First-principles data

* Sr2BiI (R-3m): HSE06 Debye temperature from elastic constants 148.8 K
* In3Sc5 (Cmmm): PBEsol Debye temperature from elastic constants 263.5 K
* NbMoN2 (P-6m2): PBEsol Debye temperature from elastic constants 729.2 K
* Li3AsS3Te (R3m): PBEsol Debye temperature from elastic constants 151.3 K
* SrCaSTe (R3m): r2SCAN Debye temperature from elastic constants 288.9 K
* GaAlAg2SSe3 (P1): r2SCAN Debye temperature from elastic constants 218.5 K
* SrCF (C2/m): r2SCAN Debye temperature from elastic constants 295.4 K
* ThNa2F6 (Immm): r2SCAN Debye temperature from elastic constants 291.8 K